gas-phase dissociative ionization e⁻ + CoCp(CO) → Co(CO)⁺ + Cp + 2 e⁻ by r²SCAN-D4//ωB97X-D3(BJ) (remark: not checked against measurements) => thermodynamic threshold (T = 0 K) 11.14 eV